Within r²SCAN with semicore states, a Ga atom (bonded to 4 O at 1.83 to 1.90 Å) in amorphous InGaZnO4 with a low mass density of 4.75 g cm⁻³ (defect-free, melt-quenched sample 7) (remark: such values missed their lab check; a learned potential made the glass) is found to have a quadrupole coupling C_Q of ⁷¹Ga of -19.9 MHz.